{"compound": "AlN", "system": "Y at the Al position, charge +1, spin 1/2, about Cs symmetry, nucleus: Al with 4 N at 1.85 to 1.91 Å, 1.91 Å from the atom with the most spin, mean of 2 alike", "method": "PBEsol on HSE06 geometries", "remark": "the isotropic part lacks core polarization", "isotropic ²⁷Al hyperfine coupling a [MHz]": -15.6, "axial ²⁷Al hyperfine coupling b (A∥ = a + 2b) [MHz]": 0.42}